Q: What does transition-state theory on RPBE//r2SCAN+rVV10 give for the reaction O-H* + Si(nPr)Cl3 → O-SiCl3* + C3H8 (first ligand exchange) on α-cristobalite SiO<sub>2</sub>(101) surface with a single-silanol density of 4.9 nm⁻² (1.63 nm² supercell) (remark: r2SCAN+rVV10 missed its lab check on barriers)?
A: The common logarithm of the barrier-crossing frequency per free site, in s⁻¹, from the gas at 1 Torr and 100 °C is -35.5, the common logarithm of the barrier-crossing frequency per free site, in s⁻¹, from the gas at 1 Torr and 200 °C is -28.2, the common logarithm of the barrier-crossing frequency per free site, in s⁻¹, from the gas at 1 Torr and 300 °C is -23.5 and the common logarithm of the barrier-crossing frequency per free site, in s⁻¹, from the gas at 1 Torr and 400 °C is -20.1.

Q: What does transition-state theory on r2SCAN+rVV10 give for the reaction PH3(g) → PH2* + H* (dissociative adsorption; PH2 goes to the Si atom and H to the Ge atom) at the two atoms of one dimer (bare Ge and bare Si) on bare germanium (001) wafer surface, 2×1 reconstructed (2.56 nm² supercell) (remark: this method missed its lab check on barriers)?
A: The common logarithm of the barrier-crossing frequency per free site, in s⁻¹, from the gas at 1 Torr and 500 °C is 4.8, the log10 k<sub>ads</sub>→TS (k in s⁻¹) at 300 °C is 6.2, the log10 k<sub>ads</sub>→TS (k in s⁻¹) at 400 °C is 7.1 and the log10 k<sub>ads</sub>→TS (k in s⁻¹) at 500 °C is 7.8.

Task: estimate the transition-state theory on rev-vdW-DF2//r2SCAN+rVV10 result for the etch step (*Si)SiCl3 + HF(g) → *SiH + SiCl3F(g) (HF breaking the last Si-Si back bond) on Si(111) with one H on each top Si atom (1.15 nm² supercell) (remark: r2SCAN+rVV10 missed its lab check on barriers).
Answer: log10 of the gas-surface reaction rate per open site in s⁻¹ at 1 Torr and 25 °C, gas phase as the initial state -22.5, log10 of the gas-surface reaction rate per open site in s⁻¹ at 1 Torr and 250 °C, gas phase as the initial state -11.7, log10 of the gas-surface reaction rate per open site in s⁻¹ at 1 Torr and 600 °C, gas phase as the initial state -5.8, log10 k<sub>ads</sub>→TS (s⁻¹) at 25 °C, adsorbed state as reactant -16.2 and log10 k<sub>ads</sub>→TS (s⁻¹) at 250 °C, adsorbed state as reactant -4.4

Task: estimate the transition-state theory on HSE06-D3(BJ)//r2SCAN+rVV10 result for the etch step PF3(g) → F (on 1 Ge) + PF2 (on 1 Ge) (PF3 breaking its P-F bond) on (100)-oriented germanium with a bare surface of tilted dimers in p(2×2) periodicity (cell area 1.28 nm²) (remark: not checked against measurements; a higher saddle may lie on the way).
Answer: log10 of the elementary-step rate per free surface site in s⁻¹ from the gas at p = 1 Torr and T = 250 °C 1.3, log10 of the elementary-step rate per free surface site in s⁻¹ from the gas at p = 1 Torr and T = 600 °C 1.6, log10 of the elementary-step rate constant in s⁻¹ from the adsorbed state at T = 25 °C 0.6, log10 of the elementary-step rate constant in s⁻¹ from the adsorbed state at T = 250 °C 5.8 and log10 of the elementary-step rate constant in s⁻¹ from the adsorbed state at T = 600 °C 8.6

Q: What does transition-state theory on RPBE//r2SCAN+rVV10 give for the etch step CH3Cl(g) → CH3 (on 1 O) + Cl (on 1 Hf) (CH3Cl breaking its C-Cl bond) on unmodified (-111) face of monoclinic-phase HfO<sub>2</sub> (1.31 nm² supercell) (remark: not checked against measurements)?
A: The log10 of the gas-surface reaction rate per open site in s⁻¹ at 1 Torr and 25 °C, gas phase as the initial state is -25.1, the log10 of the gas-surface reaction rate per open site in s⁻¹ at 1 Torr and 250 °C, gas phase as the initial state is -13.6 and the log10 of the gas-surface reaction rate per open site in s⁻¹ at 1 Torr and 600 °C, gas phase as the initial state is -7.3.

Q: What does transition-state theory on rev-vdW-DF2//r2SCAN+rVV10 give for the etch step CH3Cl(g) → CH3 (on 1 O and 1 Sr) + Cl (on 2 Sr) (CH3Cl breaking its C-Cl bond) on SrTiO<sub>3</sub>(001) (tetragonal phase, SrO termination, no adsorbates) (1.21 nm² supercell) (remark: not checked against measurements)?
A: The log10 of the gas-surface reaction rate per open site in s⁻¹ at 1 Torr and 25 °C, gas phase as the initial state is -9.5, the log10 of the gas-surface reaction rate per open site in s⁻¹ at 1 Torr and 250 °C, gas phase as the initial state is -4.5, the log10 of the gas-surface reaction rate per open site in s⁻¹ at 1 Torr and 600 °C, gas phase as the initial state is -1.7, the log10 k<sub>ads</sub>→TS (s⁻¹) at 25 °C, adsorbed state as reactant is -5.1, the log10 k<sub>ads</sub>→TS (s⁻¹) at 250 °C, adsorbed state as reactant is 2.3 and the log10 k<sub>ads</sub>→TS (s⁻¹) at 600 °C, adsorbed state as reactant is 6.3.

Q: What does transition-state theory on HSE06-D3(BJ)//r2SCAN+rVV10 give for the ligand transfer F* + BCl3 → Cl* + BFCl2, which hands Cl to a top Zr atom (originally bonded to 5 F and 3 O) on surface-fluorinated monoclinic ZrO<sub>2</sub>(-111) (F coverage: 18.0 atoms/nm²) (1.33 nm² supercell) (remark: r2SCAN+rVV10 missed its lab check on barriers; a higher saddle may lie on the way; the starting site has a lower form; the surface is metastable, as it has a lower form)?
A: The log10 of the gas-surface reaction rate per open site in s⁻¹ at 1 Torr and 150 °C, gas phase as the initial state is 0.3, the log10 of the gas-surface reaction rate per open site in s⁻¹ at 1 Torr and 250 °C, gas phase as the initial state is 0.5, the log10 of the gas-surface reaction rate per open site in s⁻¹ at 1 Torr and 350 °C, gas phase as the initial state is 0.6, the log10 k<sub>ads</sub>→TS (s⁻¹) at 150 °C, adsorbed state as reactant is 5.6, the log10 k<sub>ads</sub>→TS (s⁻¹) at 250 °C, adsorbed state as reactant is 6.7 and the log10 k<sub>ads</sub>→TS (s⁻¹) at 350 °C, adsorbed state as reactant is 7.5.

Q: What does transition-state theory on RPBE//r2SCAN+rVV10 give for the reaction N-InMe2* + NH3 → N-InMe(NH2)* + CH4 (co-reactant's ligand exchange; following N-H* + InMe3 → N-InMe2* + CH4; the grafted In is bonded to one N and two NH2 of the surface) on β-Si<sub>3</sub>N<sub>4</sub>(0001) surface with 6.0 NH<sub>2</sub>/nm² and 6.0 NH/nm² (1.50 nm² supercell) (remark: r2SCAN+rVV10 missed its lab check on barriers)?
A: The common logarithm of the barrier-crossing frequency per free site, in s⁻¹, from the gas at 1 Torr and 100 °C is -14.8, the common logarithm of the barrier-crossing frequency per free site, in s⁻¹, from the gas at 1 Torr and 200 °C is -11.1, the common logarithm of the barrier-crossing frequency per free site, in s⁻¹, from the gas at 1 Torr and 300 °C is -8.7 and the common logarithm of the barrier-crossing frequency per free site, in s⁻¹, from the gas at 1 Torr and 400 °C is -7.0.